Simulation summary

formula & space group & system & method & substitutional energy [eV] \\
\hline
orthorhombic Fe3 Ni1 Pd1 Pt1 & Amm2 & cobalt at the iron position (next to 4 Fe, 2 Ni, 2 Pd and 4 Pt), on 1 of 18 sublattice sites & SevenNet-l3i5 (machine-learned potential) & 0.59 \\